formula & system & method & remark & result \\
\hline
Mo(110)-(2×1) with 0.5 ML of O in threefold hollow sites & Cl atom (bonded to 3 Mo of the surface) of reacted TaCl5 (split into Cl4Ta (on Mo and O) and Cl (on Mo)), coverage 0.89 per nm² & r2SCAN ΔSCF on r2SCAN+rVV10 geometries & its lab check passed, but had no case like this; other products may be lower & E_B(Cl 2p3/2) (E_F = 0, calibrated to one experimental line) 198.88 eV \\
clean Ru(0001) surface & Cl atom (in BCl2; bonded to B, and to Ru of the surface; one of 2 alike) of reacted BCl3 (split into BCl2 (on Ru) and Cl (on Ru)), coverage 0.99 per nm² & PBEsol ΔSCF on r2SCAN+rVV10 geometries & its lab check passed, but had no case like this; other products may be lower & E_B(Cl 2p3/2) (E_F = 0, calibrated to one experimental line) 199.16 eV \\
non-crystalline Al2O3 carrying 7.2 OH per nm² of surface & Cl atom (bonded to Si) of intact adsorbed Si(nPr)Cl3, coverage 0.90 per nm² & HSE06 ΔSCF on r2SCAN+rVV10 geometries & its lab check passed, but had no case like this; one small patch, and a learned potential made the glass; the surface is metastable, as it has a lower form; at best metastable, as a reacted form is lower; a bond of the surface opens & Cl 2p3/2 BE (vs. E_vac of the adsorbate-free surface, one-point calibration to experiment) 204.89 eV \\
pristine surface of amorphous InGaZnO4 & Cl atom (bonded to Al, and to Zn of the surface) of intact adsorbed AlMe2Cl, coverage 0.86 per nm² & r2SCAN ΔSCF on r2SCAN+rVV10 geometries & its lab check passed, but had no case like this; one small patch, and a learned potential made the glass; at best metastable, as a reacted form is lower & Cl 2p3/2 BE (vs. E_vac of the adsorbate-free surface, one-point calibration to experiment) 205.20 eV \\
hydroxylated (001) face of monoclinic-phase HfO2 bearing 7.6 bridging OH groups per square nanometer & Cl atom (in Cl4Ta; bonded to Ta; one of 2 alike) of the adsorbed product of the step O-H* + TaCl5 → O-TaCl4* + HCl, coverage 0.95 per nm² & HSE06 ΔSCF on r2SCAN+rVV10 geometries & its lab check passed, but had no case like this; the product may have lower forms & Cl 2p3/2 BE (vs. E_vac of the adsorbate-free surface, one-point calibration to experiment) 203.88 eV \\
low-cristobalite SiO2 (101) facet terminated by single silanols at 4.9/nm² & Cl atom (in Cl2HOSi; bonded to Si; one of 2 alike) of the adsorbed product of the step O-SiCl3* + H2O → O-SiCl2(OH)* + HCl (earlier: SiCl4 binds at O-H and loses Cl as HCl), coverage 0.61 per nm² & PBEsol ΔSCF on r2SCAN+rVV10 geometries & its lab check passed, but had no case like this; the product may have lower forms & Cl 2p3/2 BE (vs. E_vac of the adsorbate-free surface, one-point calibration to experiment) 205.85 eV \\
chlorine-passivated Si(100)-2×1 surface with a single Cl on every dimer atom & Cl atom (bonded to Si of the surface) of reacted ClF3 (split into Cl (on Si) and 3 × F (on Si)), coverage 0.85 per nm² & r2SCAN ΔSCF on r2SCAN+rVV10 geometries & other products may be lower & Cl 2p3/2 BE (vs. E_vac of the adsorbate-free surface, one-point calibration to experiment) 204.23 eV \\
a-Si3N4 with 4.3 NH2/nm² and 4.3 NH/nm² & Cl atom (bonded to Al; accepting 2 H bonds from N) of intact adsorbed AlMe2Cl, coverage 0.86 per nm² & r2SCAN ΔSCF on r2SCAN+rVV10 geometries & its lab check passed, but had no case like this; one small patch, and a learned potential made the glass; the surface is metastable, as it has a lower form & Cl 2p3/2 BE (vs. E_vac of the adsorbate-free surface, one-point calibration to experiment) 202.74 eV \\
bare Ir(111) & Cl atom (bonded to 3 Ir of the surface) of reacted InCl3 (split into Cl2In (on Ir) and Cl (on Ir)), coverage 0.98 per nm² & PBEsol ΔSCF on r2SCAN+rVV10 geometries & its lab check passed, but had no case like this; other products may be lower & E_B(Cl 2p3/2) (E_F = 0, calibrated to one experimental line) 198.87 eV \\
clean Cu(111) surface & Cl atom (in ClIn; bonded to In) of reacted InCl3 (split into ClIn (on Cu) and 2 × Cl (on Cu)), coverage 1.14 per nm² & RPBE ΔSCF on r2SCAN+rVV10 geometries & its lab check passed, but had no case like this; other products may be lower; a charge-transfer final state, so the main line may lie higher & E_B(Cl 2p3/2) (E_F = 0, calibrated to one experimental line) 198.17 eV \\